Computed values

When MgCdInBi [#47] (-0.8% [001] uniaxial strain) is calculated with DFT (r2SCAN), the D(E) averaged from about 0.2 eV below to about 0.2 eV above E_F is 0.364 states/eV per atom and the Fermi velocity averaged over the Fermi surface is 10.33 10⁵ m/s.
We ran WC on Rh3PtAl4 [#123] and found that its D(E) averaged from about 0.2 eV below to about 0.2 eV above E_F is 0.437 states/eV per atom.
When KMoCl6 [#148] is calculated with DFT (r2SCAN), the D(E) averaged from about 0.2 eV below to about 0.2 eV above E_F is 0.638 states/eV per atom, the DOS spin polarization near E_F is 100 % and the largest atomic spin magnetic moment is 0.826 Bohr magnetons.
We ran DFT (LDA) on VIr [#141] (lattice fixed to that of TaIr) and found that its D(E) averaged from about 0.2 eV below to about 0.2 eV above E_F is 1.176 states/eV per atom and its Fermi velocity averaged over the Fermi surface is 2.796 10⁵ m/s.
We ran r2SCAN+SOC on MoRuIrO6 [#156] and found that its D(E) averaged from about 0.2 eV below to about 0.2 eV above E_F is 0.266 states/eV per atom, its largest atomic spin magnetic moment is 1.736 Bohr magnetons and its highest atom-resolved orbital moment m_L in absolute value is 0.059 Bohr magnetons.
When LaNi2Ge2 [#139] is calculated with WC, the D(E) averaged from about 0.2 eV below to about 0.2 eV above E_F is 0.824 states/eV per atom.
We ran PBEsol+SOC on CaLaPdAu [#38] (lattice fixed to that of CaLaPdCu) and found that its D(E) averaged from about 0.2 eV below to about 0.2 eV above E_F is 0.625 states/eV per atom and its Fermi velocity averaged over the Fermi surface is 4.286 10⁵ m/s.
When Ni2PdSn [#63] is calculated with DFT-PBEsol, the D(E) averaged from about 0.2 eV below to about 0.2 eV above E_F is 0.520 states/eV per atom, the G_VRH is 61.57 GPa, the Young's modulus E in the Hill approximation is 166.3 GPa, the VRH Poisson's ratio is 0.350, the longitudinal acoustic velocity (polycrystalline average) is 5.049 km/s and the aggregate shear-wave velocity V_S is 2.424 km/s.
We ran DFT (LDA) on Au6BSn2 [#225] (lattice fixed to that of Ni6BSn2) (remark: doubtful) and found that its D(E) averaged from about 0.2 eV below to about 0.2 eV above E_F is 0.314 states/eV per atom.
We ran AM05 on ordered RuCuZn1.5Cd0.5 [#69] (+2% equibiaxial strain in (001), other strain components zero) and found that its D(E) averaged from about 0.2 eV below to about 0.2 eV above E_F is 0.426 states/eV per atom, its E(ε) − E(0) is 12.84 meV/atom and its half-trace of the in-plane stress tensor (compression negative) is 7.126 GPa.
We ran WC on HgP2 [#194] and found that its D(E) averaged from about 0.2 eV below to about 0.2 eV above E_F is 0.140 states/eV per atom.
When CaPdAu6 [#139] is calculated with MS0, the D(E) averaged from about 0.2 eV below to about 0.2 eV above E_F is 0.255 states/eV per atom.
We ran TPSS on hcp elemental silver [#194] ([11-20], [0001] shear strain component = +1.5%) and found that its D(E) averaged from about 0.2 eV below to about 0.2 eV above E_F is 0.281 states/eV per atom and its Fermi velocity averaged over the Fermi surface is 13.47 10⁵ m/s.
We ran DFT (r2SCAN) on MgYAu2 [Fm-3m] and found that its D(E) averaged from about 0.2 eV below to about 0.2 eV above E_F is 0.499 states/eV per atom, its Fermi velocity averaged over the Fermi surface is 7.829 10⁵ m/s, its G_VRH is 16.66 GPa, its Young's modulus E in the Hill approximation is 47.17 GPa, its C11 is 123.3 GPa and its C12 is 77.62 GPa.
We ran DFT (r2SCAN) on Si7C [#38] and found that its D(E) averaged from about 0.2 eV below to about 0.2 eV above E_F is 0.061 states/eV per atom.
We ran BEEF-vdW on Zr5Si [#65] and found that its D(E) averaged from about 0.2 eV below to about 0.2 eV above E_F is 1.360 states/eV per atom.
When Ni2ZnGe [P4/mmm] is calculated with r2SCAN+rVV10, the D(E) averaged from about 0.2 eV below to about 0.2 eV above E_F is 0.433 states/eV per atom and the Fermi velocity averaged over the Fermi surface is 5.959 10⁵ m/s.
We ran DFT (r2SCAN) on Pd5AgSe [P4/mmm] (remark: doubtful) and found that its D(E) averaged from about 0.2 eV below to about 0.2 eV above E_F is 0.472 states/eV per atom.
When Ag2GaTlO4 [P-3m1] is calculated with DFT-PBEsol, the D(E) averaged from about 0.2 eV below to about 0.2 eV above E_F is 0.219 states/eV per atom, the G_VRH is 25.98 GPa, the Young's modulus E in the Hill approximation is 72.85 GPa, the C11 is 152.4 GPa, the C12 is 82.50 GPa and the C13 is 92.09 GPa.
We ran DFT (r2SCAN) on ordered Zr2.5Ti0.5Sn [#139] ([001], [110] shear strain component = +3%) and found that its D(E) averaged from about 0.2 eV below to about 0.2 eV above E_F is 1.122 states/eV per atom, its E(ε) − E(0) is 4.876 meV/atom and its σ_shear is 2.385 GPa.
We ran DFT-PBEsol on AlB2 [P6/mmm] (+1.2% uniaxial strain along [11-20]) and found that its D(E) averaged from about 0.2 eV below to about 0.2 eV above E_F is 0.124 states/eV per atom, its E(ε) − E(0) is 2.107 meV/atom and its uniaxial normal stress (compression negative) is 6.551 GPa.
When SrHg2Ge2 [#139] (lattice fixed to that of SrHg2In2) is calculated with DFT-PBEsol, the D(E) averaged from about 0.2 eV below to about 0.2 eV above E_F is 0.328 states/eV per atom.
When VTa3CN3 [#156] (lattice fixed to that of VW3CN3) is calculated with DFT-PBEsol, the D(E) averaged from about 0.2 eV below to about 0.2 eV above E_F is 0.388 states/eV per atom.
When Al4NPSb2 [#6] is calculated with DFT-PBEsol, the D(E) averaged from about 0.2 eV below to about 0.2 eV above E_F is 0.152 states/eV per atom.
We ran r2SCAN+rVV10 on B2 nickel monoaluminide [#221] ([001], [110] shear strain component = +6.75%) and found that its D(E) averaged from about 0.2 eV below to about 0.2 eV above E_F is 0.398 states/eV per atom, its Fermi velocity averaged over the Fermi surface is 7.316 10⁵ m/s, its E(ε) − E(0) is 23.86 meV/atom and its σ_shear is 9.525 GPa.
We ran DFT (r2SCAN) on CaZn2In [#123] (lattice fixed to that of CaAu2In) and found that its D(E) averaged from about 0.2 eV below to about 0.2 eV above E_F is 0.490 states/eV per atom, its Fermi velocity averaged over the Fermi surface is 8.343 10⁵ m/s, its unscreened plasma energy averaged over polarisation directions is 7.686 eV, its in-plane Drude plasma frequency is 7.322 eV, its ħω_p,c is 8.365 eV and its orientation-averaged ρλ product is 8.632 10⁻¹⁶ Ω m².
We ran HISS on ScAu2Zn [#123] and found that its D(E) averaged from about 0.2 eV below to about 0.2 eV above E_F is 0.350 states/eV per atom and its Fermi velocity averaged over the Fermi surface is 8.336 10⁵ m/s.
When ordered Sn0.25Ge0.75 [#160] (+1% equibiaxial strain in (0001), other strain components zero) is calculated with hybrid DFT (HSE06), the D(E) averaged from about 0.2 eV below to about 0.2 eV above E_F is 0.027 states/eV per atom.
We ran PBEsol+SOC on Ru2Si [#189] and found that its D(E) averaged from about 0.2 eV below to about 0.2 eV above E_F is 0.779 states/eV per atom.
When FeNi2Se4 [#12] is calculated with WC, the D(E) averaged from about 0.2 eV below to about 0.2 eV above E_F is 0.742 states/eV per atom, the DOS spin polarization near E_F is -20.84 % and the largest atomic spin magnetic moment is 2.725 Bohr magnetons.
When 1T-vanadium diselenide ([1-100], [11-20] shear strain component = +3%) is calculated with rVV10, the D(E) averaged from about 0.2 eV below to about 0.2 eV above E_F is 0.545 states/eV per atom, the Fermi velocity averaged over the Fermi surface is 2.752 10⁵ m/s, the DOS spin polarization near E_F is 9.88 %, the largest atomic spin magnetic moment is 0.841 Bohr magnetons, the E(ε) − E(0) is 2.506 meV/atom and the σ_shear is 1.290 GPa.
We ran DFT (r2SCAN) on In4N3P [#156] and found that its D(E) averaged from about 0.2 eV below to about 0.2 eV above E_F is 0.087 states/eV per atom.